According to ωB97M-V//ωB97X-D3(BJ), the dissociative attachment process e + CH₂I → I + CH₂⁻ in the gas phase (remark: not checked against measurements) has an E_th (thermochemical, 0 K) of 2.08 eV. At the HSE06 at r2SCAN's lattice level, C on O's site next to interstitial Li in α-quartz SiO2 in P3221 (charge 0, C1 symmetry, local vibrational mode: the highest of 2 found about its light atoms, in a phonon gap) (remark: its lab check passed, but had no case like this; further local modes may be missing) shows a harmonic wavenumber ν̃ of 981 1/cm.